DFT results

ordered Mg0.5Cd0.5Se in Cm
functional: DFT-PBEsol
calculated E_g^dir: 1.415 eV